Computed values

Within r2SCAN meta-GGA, FeCoNiAl in F-43m is found to have a calculated energy band gap of 0.0 eV. Within HSE06 hybrid DFT, Ba3Al2MoO8 in P-3m1 is found to have a calculated energy band gap of 1.7 eV. Within r2SCAN meta-GGA, Nb12IrPt3 in Pmmm is found to have a calculated energy band gap of 0.0 eV. Within r2SCAN meta-GGA, AuGeTe in Pca21 is found to have a calculated energy band gap of 0.0 eV. Within HSE06 hybrid DFT, InGa2Sb3 in Cc is found to have a calculated energy band gap of 0.7 eV. Cs3NaHg2F8 in P-3m1 was studied in HSE06 hybrid DFT, where its calculated energy band gap equals 4.7 eV. Li3TlCl6 in R3 was studied in HSE06 hybrid DFT, where its calculated energy band gap equals 3.5 eV. Within HSE06 hybrid DFT, RbCd2PuCl8 in P-1 is found to have a calculated energy band gap of 3.6 eV.